DFT results

hybrid DFT (HSE06) predicts that a neutral vacancy on the S sublattice (site 5 of 5) in W2Sn2S7Se [No. 8] (36-site supercell) has a density of states within about 0.4 eV of the Fermi level of 0.184 states/eV per atom.
DSH gives Si-site Ge in pyrite-type SiN2 (sublattice concentration 1/8) a calculated widest gap near the Fermi level of 6.502 eV and a calculated gap between filled and empty levels of 6.502 eV.